First-principles data

According to GGA-PBEsol, ordered In0.5Al0.5N (space group No. 12) has a lowest q = 0 optical phonon frequency ν_opt (minus sign if imaginary) of -143.3 cm-1, a relative permittivity εr (electronic contribution, averaged over directions) of 7.429 and a long-wavelength index of refraction (isotropic average) of 2.726.